Calculated properties

| formula | symmetry | method | remark | formation energy referenced to the P-4m2 phases of Rb2SrCaAs2 and Cs2SrCaAs2 [meV per atom] |
|---|---|---|---|---|
| orthorhombic CsRb3Sr2Ca2As4 | Fmm2, #42 | PBEsol+D3(BJ) | doubtful: it includes the strain energy of another functional's geometry | 1.351 |